Calculated properties

compound; case; method; result
monoclinic HfO2; Sc–Li defect pair (Sc_Hf–Li_i), charge +1, spin 1/2, about C1 symmetry, nucleus: O with 1 Li at 2.14 Å, 1 Sc at 2.19 Å and 2 Hf at 2.21 to 2.27 Å, with the most spin; PBEsol on HSE06 geometries; "isotropic ¹⁷O HFCC -18.3 MHz; ¹⁷O anisotropic HFCC A_aniso (A∥ = A_iso + 2A_aniso) -69.6 MHz; ¹⁷O C_Q -7.23 MHz; net unpaired spin inside the atomic Voronoi polyhedron 0.473 electrons"
sapphire (Al2O3); Ca–Mg defect pair (CaAl–MgAl), charge -1, spin 1/2, about C1 symmetry, nucleus: O with 4 Al at 1.86 to 1.98 Å, 4.93 Å from the atom with the most spin; DD-PBE0 on HSE06 geometries; "isotropic ¹⁷O HFCC -3.44 MHz; ¹⁷O anisotropic HFCC A_aniso (A∥ = A_iso + 2A_aniso) -2.96 MHz; ¹⁷O C_Q 2.35 MHz; net unpaired spin inside the atomic Voronoi polyhedron 0.015 electrons"
cubic yttrium oxide; Mn at the Y position, charge -1, spin 5/2, on the Y site with 6 O at a mean 2.28 Å, about S6 symmetry, nucleus: O with 3 Y at 2.22 to 2.29 Å and 1 Mn at 2.30 Å, 2.3 Å from the atom with the most spin, mean of 6 alike; HSE06; "isotropic ¹⁷O HFCC -5.54 MHz; ¹⁷O anisotropic HFCC A_aniso (A∥ = A_iso + 2A_aniso) -0.85 MHz; ¹⁷O C_Q -1.62 MHz; electric field gradient asymmetry parameter 0.08; net unpaired spin inside the atomic Voronoi polyhedron 0.042 electrons; PAW-sphere s spin population of the atom 0.003 electrons"
zircon-type HfSiO4; Mn on the Hf site (MnHf), charge +2, spin 5/2, about Cs symmetry, nucleus: O with 1 Si at 1.66 Å, 1 Mn at 1.85 Å and 1 Hf at 2.21 Å, 1.85 Å from the atom with the most spin; HSE06; "isotropic ¹⁷O HFCC 1.05 MHz; ¹⁷O anisotropic HFCC A_aniso (A∥ = A_iso + 2A_aniso) 3.82 MHz; net unpaired spin inside the atomic Voronoi polyhedron -0.055 electrons; PAW-sphere s spin population of the atom -0.001 electrons; local p-channel spin population (PAW-sphere projection) -0.059 electrons"